DFT results

According to r2SCAN+U, FeUO4 (space group I41/amd) has a magnetic moment of 0.00 μ_B/atom.
At the HSE06 hybrid DFT level, MnSiF6 (space group R-3) shows a magnetic moment of 0.00 μ_B/atom.